Task: estimate the PBEsol result for a Hf atom occupying a Zr lattice site in TiZrBa<sub>2</sub>O<sub>6</sub> in Fm-3m (1 out of 4) (remark: doubtful).
Answer: substitution energy E<sub>sub</sub> -0.19 eV

Task: estimate the r2SCAN+SOC result for a Ca atom occupying a Sc lattice site (next to 1 Cu, 3 Ir and 4 Zn) in Zn<sub>2</sub>CuIrSc<sub>4</sub> in R-3m (1 out of 16) (remark: doubtful: the average over energy may be far from the value at the Fermi level itself, and can even change the other way).
Answer: electronic density of states near the Fermi level (within about 0.4 eV) 0.574 states/eV per atom

Task: estimate the PET-MAD-S 1.6 (machine-learned potential) result for Ga<sub>5</sub>AlNP<sub>2</sub>As<sub>3</sub> in Cm.
Answer: E<sub>form</sub> -0.43 eV/atom

Q: What does LDA give for TiS in P-6m2?
A: The E<sub>form</sub> is -1.82 eV/atom.
As measured, TiS (NiAs type, P63/mmc) has a formation enthalpy of -271.96 kJ/mol (298 K).

Task: estimate the SCAN result for AlIn<sub>4</sub>P<sub>2</sub>As<sub>3</sub> in C2 (remark: doubtful: it includes the strain energy of another functional's geometry).
Answer: E<sub>form</sub> -0.39 eV/atom

Task: estimate the optB88-vdW result for a (0001) film of Al2O3 (about 9 Å thick, with Sc for the outermost Al).
Answer: valence band maximum below the vacuum level 3.06 eV

Q: What does vdW-DF-cx give for a NiPtCo(010) slab in Imm2 (film thickness 5.4 Å) (remark: doubtful)?
A: The workfunction is 4.83 eV.

Q: What does PBEsol give for a beta-Sn<sub>3</sub>N<sub>4</sub>(0001) slab (film thickness 5.2 Å)?
A: The γ<sub>surf</sub> is 1.72 J m⁻².